DFT results

Within RPBE, nitrogen diffusion along the Σ5 (210)[001] symmetric tilt grain boundary in fcc rhodium (remark: the same calculation in r2SCAN missed its lab check) is found to have an interstitial N migration energy along [001] of 0.57 eV and an interstitial N migration energy along [1-20] of 0.76 eV.